Simulation summary

[r2SCAN+D3(BJ)] C5H3ClN2O2 in P1, at 6 GPa: longest H bond length in the first coordination shell = 1.081 Å, ΔV/V0 = -18.79 %
[HSE06+D3] SnH4 (stannane) in C2/c, at 3 GPa: longest H bond length in the first coordination shell = 1.700 Å, ΔV/V0 = -30.29 %
[r2SCAN] HfSeH2 in Pmn21, +2% uniaxial strain along [100]: longest H bond length in the first coordination shell = 2.195 Å, mean transverse strain ε_trans = -0.324 %
[HSE06] LiHSe in Cc, -0.8% uniaxial strain along [001]: longest H bond length in the first coordination shell = 1.467 Å, mean transverse strain ε_trans = 0.197 %
[r2SCAN+D3(BJ)] AgHSe in Aem2, +2% biaxial strain in the (100) plane: longest H bond length in the first coordination shell = 1.471 Å, εzz (z normal to the (100) plane) = -1.934 %
[r2SCAN] CuSrH3 in Cmc21: longest H bond length in the first coordination shell = 1.665 Å
[HSE06] RbCsH2S2 in Pm, -0.75% biaxial strain in the (100) plane: longest H bond length in the first coordination shell = 1.343 Å
[HSE06+D3] SiHF3 (trifluorosilane) in Cmc21, at 1.5 GPa: longest H bond length in the first coordination shell = 1.447 Å, ΔV/V0 = -16.70 %
[HSE06+D3] H5NCl2 in Imm2, at 4 GPa: longest H bond length in the first coordination shell = 1.330 Å, ΔV/V0 = -16.05 %